Simulation summary

At the HSE06 level, the Be(C) defect in 4H-SiC (4H polytype, charge -1, spin 1/2, on the quasi-cubic site of C, about Cs symmetry, nucleus: Si with 3 C at 1.88 to 1.92 Å and 1 Be at 2.02 Å, 2.02 Å from the atom with the most spin, mean of 2 alike) (remark: the isotropic part lacks core polarization) shows a ²⁹Si a_iso of -158 MHz and an anisotropic ²⁹Si hyperfine constant b (A∥ = a + 2b) of -29.6 MHz.